Calculated properties

Formula, Case, Method, Remark, "Ru 3d5/2 core-level binding energy (CLBE, Fermi-level reference, aligned to one measured peak) [eV]", Ru 3d5/2 binding energy shift relative to the substrate peak [eV]
Ru(0001)-(2×2) with 0.25 ML of O in hcp sites, "surface Ru atom (bonded to 9 Ru, and to Cl of the adsorbate; 1.2 Å below the adsorbate-free surface's top heavy atom; one of 4 alike) beside reacted BCl3 (split into BCl2 (on O and Ru) and Cl (on Ru)), θ = 0.99 nm⁻²", PBEsol ΔSCF on r2SCAN+rVV10 geometries, "its lab check passed, but had no case like this; other products may be lower", 279.73, -0.26